Calculated properties

crystal	symmetry	method	remark	result	experiment
Li4CaBi2	C2/m	DD-RSH-CAM	-	onset of strong absorption (10 per μm) 1.997 eV; reflectance at 589 nm 42.91 %; refractive index at 589 nm 4.691; extinction coefficient at 589 nm 0.693; refractive index at 193 nm 0.770; extinction coefficient at 193 nm 1.923	-
silicon(IV) oxide (SiO2)	Ibam, no. 72	mBJ	-	onset of strong absorption (10 per μm) 10.20 eV; reflectance at 589 nm 3.131 %; refractive index at 589 nm 1.430; extinction coefficient at 589 nm 0.000; refractive index at 193 nm 1.497; extinction coefficient at 193 nm 0.000	SiO2 (amorphous, fused silica): refractive index = 1.484 (at 313.2 nm)
Ca4GeS2Te3	P1, no. 1	DFT (r2SCAN)	-	onset of strong absorption (10 per μm) 2.849 eV; reflectance at 589 nm 25.12 %; extinction coefficient at 589 nm 0.000; refractive index at 193 nm 1.736; extinction coefficient at 193 nm 1.851	-
CZGeSe (Cu2ZnGeSe4)	Fmm2, no. 42	DFT (r2SCAN)	doubtful: so small a gap may close between the k-points	onset of strong absorption (10 per μm) 1.248 eV; reflectance at 589 nm 24.26 %; refractive index at 589 nm 2.724; extinction coefficient at 589 nm 0.721; refractive index at 193 nm 2.367; extinction coefficient at 193 nm 1.700	-